WMoAl10 in P312, Ga substituting for Al (site 4 of 5), 1 in 30 | PBEsol (remark: doubtful: it includes the strain energy of another functional's geometry) | ΔE_sub 0.3 eV
TaNbO5 in P2/m, W substituting for Nb, 1 in 4 | LDA (remark: doubtful: it includes the strain energy of another functional's geometry) | ΔE_sub 2.1 eV